Computed values

With HSE06 on r2SCAN+rVV10 geometries, we obtain for polar orthorhombic (Pca21) HfO2 with Al on 6.25% of the cation sites, Gd on 6.25% of the cation sites and compensating vacancies on 3.12% of the O sites (stress-free, one quasi-random Hf28Al2Gd2O62 cell) (remark: not checked against measurements; the polar phase is strongly distorted; 4f levels left out) a theoretical band-gap energy (counting any defect levels) of 5.79 eV. Calculations on an α-In2Se3-type monolayer of GaInS2Se (S-Ga-Se-In-S from the bottom) (the polar form is the one with its fourfold metal below, in the reversed form with its fourfold metal above, on the polar form's lattice) with HSE06 on r2SCAN+rVV10 geometries (remark: not checked against measurements) yield a theoretical band-gap energy of 1.82 eV. Calculations on vacancy-compensated Al-doped rocksalt ZnO (Al on 12.5% and vacancies on 6.25% of all cation sites) (fully relaxed, single Zn₃₉Al₆O₄₈ SQS) with HSE06 on r2SCAN+rVV10 geometries (remark: this method missed its lab check) yield a theoretical band-gap energy (counting any defect levels) of 3.18 eV. Calculations on Pca2₁ Hf₀.₅Zr₀.₅O₂ with 6.25% Mg on cation sites, compensated by vacancies on 3.12% of O sites ((001) film with ε_xx = ε_yy = -2% in the film plane, one Hf₁₅Zr₁₅Mg₂O₆₂ SQS supercell, homogeneous reversal via space group Pbcm, O atoms traversing the cation planes) with HSE06 on r2SCAN+rVV10 geometries yield a theoretical band-gap energy (at the transition state) of 4.75 eV. Calculations on strontium and silicon co-doped GaN, rocksalt phase, at 4.17% and 4.17% of the cation sites, respectively (fully relaxed, single Ga₄₄Sr₂Si₂N₄₈ SQS) with DFT-LDA (remark: the same calculation in HSE06 missed its lab check) yield a theoretical band-gap energy (counting any defect levels) of 0.34 eV. With DD-PBE0 on r2SCAN+rVV10 geometries, we obtain for perovskite KTaO₃:Nb (6 Nb_Ta per 8 f.u.) (single quasirandom supercell with Cm symmetry at zero stress) (remark: not checked against measurements; one mode may be slightly unstable) a theoretical band-gap energy of 3.63 eV. Calculations on calcium and tin co-doped GaN, rocksalt phase, at 16.7% and 16.7% of the cation sites, respectively (fully relaxed, single Ga₃₂Ca₈Sn₈N₄₈ SQS) with DFT-LDA (remark: the same calculation in HSE06 missed its lab check) yield a theoretical band-gap energy (counting any defect levels) of 1.15 eV. With HSE06 on r2SCAN+rVV10 geometries, we obtain for polar orthorhombic ZrO₂ (space group Pca2_1) with 3.12% of the cations replaced by Y and 1.56% of the anions replaced by H (fully relaxed, single Zr₃₁YO₆₃H SQS) (remark: not checked against measurements) a theoretical band-gap energy (counting any defect levels) of 5.48 eV.